{"compound": "LiScNiSi", "space_group": "F-43m", "system": "+2.4% biaxial strain in the (001) plane", "method": "PET-OMat-S (machine-learned potential)", "volume [A^3/atom]": 13.7}
{"compound": "Sc₃GaN₄", "space_group": "Cmmm", "system": "under biaxial strain of -0.5% in the (010) plane", "method": "r2SCAN", "volume [A^3/atom]": 11.0}
{"compound": "CsRbSn₂F₆", "space_group": "Amm2", "method": "PET-MAD-S 1.6 (machine-learned potential)", "lowest optical-branch frequency at the BZ center (negative for an imaginary mode) [cm^-1]": 20.60}
{"compound": "Ba₂Ag₆SnPb", "space_group": "Amm2", "method": "HSEsol", "density of states within about 0.4 eV of the Fermi energy [states/eV per atom]": 0.321}
{"compound": "AgCdVSO3", "space_group": "P1", "method": "r2SCAN", "bulk modulus B [GPa]": 28}
{"compound": "In₄Al₃P₆Sb", "space_group": "Cm", "method": "PBEsol", "remark": "without LO-TO splitting", "highest phonon wavenumber at q = 0 (without LO–TO splitting) [cm^-1]": 426}
{"compound": "SnSiGe₂", "space_group": "R3m", "system": "under biaxial strain of +3% in the (0001) plane", "method": "GAM", "volume [A^3/atom]": 28.0}
{"compound": "Zr₃Ti₆CN₂", "space_group": "C2/m", "method": "LDA", "density of states within about 0.4 eV of the Fermi energy [states/eV per atom]": 0.715}
{"compound": "Sc₂HfInC", "space_group": "P4/mmm", "method": "TASK", "density of states within about 0.2 eV of the Fermi energy [states/eV per atom]": 0.358}
{"compound": "cubic SrF₂", "space_group": "Fm3̄m", "system": "shear strain of +4.5% between the [001] and [110] directions", "method": "r2SCAN", "avg. NN distance r_NN [Å]": 2.479, "smallest first-neighbour distance of strontium [Å]": 2.479, "largest Sr–ligand distance in the first coordination shell [Å]": 2.544}
{"compound": "V₂CrFe", "space_group": "Fm3̄m", "method": "HSE06", "density of states within about 0.2 eV of the Fermi energy [states/eV per atom]": 0.226, "average v_F [10⁵ m/s]": 4.195}
{"compound": "Hg₆S₂TeSe₃", "space_group": "P1", "method": "HSE06", "remark": "doubtful: it includes the strain energy of another functional's geometry", "Hg₃SSe₂–Hg₃STe₂ mixing energy (Cmc21 endmembers as reference) [meV atom⁻¹]": 3.447}
{"compound": "Cr₂FeAl", "space_group": "Pmmm", "system": "(001) plane strained biaxially by +2.4%, remaining dimensions unchanged", "method": "PBEsol", "remark": "doubtful", "lowest optical-branch frequency at the BZ center (negative for an imaginary mode) [cm^-1]": 133.0}
{"compound": "Ba₅RaAs₃I₃", "space_group": "Cm", "method": "HSE06", "mass density [g/cm^3]": 4.898, "avg. NN distance r_NN [Å]": 3.374, "cell length a [Å]": 8.419, "lattice constant b [Å]": 14.58, "unit-cell edge length c [Å]": 8.841, "angle between the a and c axes of the conventional cell [degrees]": 108.5}
{"compound": "HfNbRu₂N₄", "space_group": "P3m1", "method": "r2SCAN", "mass density [g/cm^3]": 8.763, "avg. NN distance r_NN [Å]": 2.030, "cell length a [Å]": 3.119, "unit-cell edge length c [Å]": 11.91, "⟨d_NN⟩ (Ru site, 6-fold coordination) [Å]": 2.422}
{"compound": "MgLaPdAg", "space_group": "R3m", "method": "PBEsol", "lowest optical-branch frequency at the BZ center (negative for an imaginary mode) [cm^-1]": 89.43, "phonon-limited basal-plane resistivity at 300 K [micro-ohm cm]": 15.76, "phonon resistivity ρ_ph parallel to c at T = 300 K [micro-ohm cm]": 40.75, "e-ph coupling constant": 0.336, "electron MFP at 300 K [nm]": 8.109}